Simulation summary

- Co3Ti on amorphous ZrO2: r2SCAN (remark: a learned potential made the glass) work function of the parted electrode 3.98 eV, unrelaxed work of separation 2.94 J/m²
- Hf3Ni/a-HfSiO4: r2SCAN (remark: a learned potential made the glass) work function of the parted electrode 3.46 eV, unrelaxed work of separation 3.19 J/m²
- BaRu/a-Al2O3: r2SCAN (remark: a learned potential made the glass) work function of the parted electrode 2.24 eV, unrelaxed work of separation 1.72 J/m²
- gallium/a-HfO2: r2SCAN (remark: a learned potential made the glass) work function of the parted electrode 4.23 eV, unrelaxed work of separation 0.761 J/m²
- Cd3Ti on amorphous Al2O3: r2SCAN (remark: a learned potential made the glass) work function of the parted electrode 3.76 eV, unrelaxed work of separation 1.03 J/m²
- IrY/a-HfSiO4: r2SCAN (remark: a learned potential made the glass) work function of the parted electrode 2.74 eV, unrelaxed work of separation 2.24 J/m²
- Ti3Si/a-Al2O3: r2SCAN (remark: a learned potential made the glass) work function of the parted electrode 3.48 eV, unrelaxed work of separation 2.80 J/m²
- Ni3Au/a-Al2O3: r2SCAN (remark: a learned potential made the glass) work function of the parted electrode 4.71 eV, unrelaxed work of separation 0.852 J/m²
- beryllium/a-ZrO2: r2SCAN (remark: a learned potential made the glass) work function of the parted electrode 4.08 eV, unrelaxed work of separation 2.97 J/m²
- OsTa on amorphous HfO2: r2SCAN (remark: a learned potential made the glass) work function of the parted electrode 4.11 eV, unrelaxed work of separation 3.41 J/m²
- Zn3Sn/a-HfSiO4: r2SCAN (remark: a learned potential made the glass) work function of the parted electrode 4.22 eV, unrelaxed work of separation 0.310 J/m²
- Be3Ru/a-Al2O3: r2SCAN (remark: a learned potential made the glass) work function of the parted electrode 4.05 eV, unrelaxed work of separation 2.79 J/m²